Simulation summary

Task: estimate the DFT (r2SCAN) result for Pt2NpSi2 in I4/mmm.
Answer: highest magnetic moment on any atom 3.74 μB, net magnetization 0.00 T, magnitude of the spin polarization at the Fermi level 0.0 % and energy change from FM to the most stable non-FM ordering -54 meV per magnetic atom

Task: estimate the DFT (r2SCAN) result for Sr2AlOsO6 in Cmmm.
Answer: highest magnetic moment on any atom 1.12 μB and net magnetization 0.26 T

Task: estimate the r2SCAN+U result for Fe4KO7 in P312.
Answer: highest magnetic moment on any atom 3.81 μB, net magnetization 0.00 T, magnitude of the spin polarization at the Fermi level 0.0 % and energy change from FM to the most stable non-FM ordering -260.9 meV per magnetic atom

Task: estimate the DFT (r2SCAN) result for BeMnTa in Amm2.
Answer: highest magnetic moment on any atom 2.85 μB, net magnetization 0.00 T and magnitude of the spin polarization at the Fermi level 0.0 %

Q: What does r2SCAN+U give for Ni2F5 in C2221?
A: The highest magnetic moment on any atom is 1.71 μB, the net magnetization is 0.00 T and the energy change from FM to the most stable non-FM ordering is -6 meV per magnetic atom.

Task: estimate the DFT (r2SCAN) result for TiZrAs in Pnma (remark: the magnetic order is undecided).
Answer: highest magnetic moment on any atom 0.38 μB, net magnetization 0.00 T, magnitude of the spin polarization at the Fermi level 0.0 % and energy change from FM to the most stable non-FM ordering -2 meV per magnetic atom

Task: estimate the DFT (r2SCAN) result for Fe3CoAs2 in P4mm.
Answer: highest magnetic moment on any atom 2.91 μB, net magnetization 0.00 T, magnitude of the spin polarization at the Fermi level 0.0 % and energy change from FM to the most stable non-FM ordering -14 meV per magnetic atom

Q: What does DFT (r2SCAN) give for CrTiSi in P-62m?
A: The highest magnetic moment on any atom is 1.73 μB, the net magnetization is 0.36 T, the magnitude of the spin polarization at the Fermi level is 60 % and the energy change from FM to the most stable non-FM ordering is 65 meV per magnetic atom.